formula, space group, functional, theoretical minimum vertical band gap [eV], experiment
half-Heusler GePtTi, -, HSEsol, 2.499, -
anatase-type O₂Sn, No. 141, r²SCAN, 2.710, "O2Sn (tetragonal, P42/mnm): band gap 3.6 eV"